Computed values

1. Ta0.71Ni0.18Ti0.11 metallic glass: r²SCAN (remark: a learned potential made the glass) density 14.153 g/cc, mean coordination number ⟨r⟩ 12.54, mean nearest-neighbour bond distance 2.900 Å, formation energy 0.043 eV per atom
2. amorphous Mo72Al28: r²SCAN (remark: a learned potential made the glass; some cells are partly ordered) density 8.09 g/cc
3. amorphous 34.2In2O3–34.9SiO2–30.9SnO2 (mol%): r2SCAN+rVV10 (remark: a learned potential made the glass) density 5.63 g/cc
4. a-As0.38Se0.62: r2SCAN+rVV10 (remark: a learned potential made the glass) density 4.422 g/cc, elastic modulus (E) 14.038 GPa, mean coordination number ⟨r⟩ 2.377, mean nearest-neighbour bond distance 2.424 Å, formation energy -0.031 eV per atom
5. W0.64Si0.36 metallic glass: r²SCAN (remark: a learned potential made the glass) density 14.1 g/cc
6. a-Hf0.86Y0.14O1.93: r2SCAN+rVV10 (remark: a learned potential made the glass) density 9.034 g/cc, elastic modulus (E) 147.300 GPa, mean coordination of the cations 6.448, mean nearest-neighbour bond distance 2.135 Å, formation energy -3.758 eV per atom
7. a-Hf0.62Zr0.25Sr0.13O1.87: r2SCAN+rVV10 (remark: a learned potential made the glass) density 7.651 g/cc, elastic modulus (E) 122.136 GPa, mean coordination of the cations 6.413, mean nearest-neighbour bond distance 2.187 Å, formation energy -3.676 eV per atom
8. a-Si0.54Ca0.46O1.54: r2SCAN+rVV10 (remark: a learned potential made the glass) density 2.786 g/cc, elastic modulus (E) 73.385 GPa, mean coordination of the cations 5.004, mean nearest-neighbour bond distance 2.060 Å, formation energy -3.200 eV per atom
9. a-Ga0.64Sn0.28Hf0.08O1.68: r2SCAN+rVV10 (remark: a learned potential made the glass) density 6.137 g/cc, elastic modulus (E) 125.112 GPa, mean coordination of the cations 5.178, mean nearest-neighbour bond distance 1.978 Å, formation energy -2.068 eV per atom
10. a-Al0.67Sc0.24Si0.09O1.545: a learned potential density 3.093 g/cc, atom density 84.479 atoms/nm³, average cation CN 4.753
11. a-In0.94Zn0.06O1.47: r2SCAN+rVV10 (remark: a learned potential made the glass) density 6.791 g/cc, elastic modulus (E) 108.893 GPa, mean coordination of the cations 5.490, mean nearest-neighbour bond distance 2.152 Å, formation energy -1.756 eV per atom
12. a-Ga0.79Ge0.21O1.605: r2SCAN+rVV10 (remark: a learned potential made the glass) density 5.00 g/cc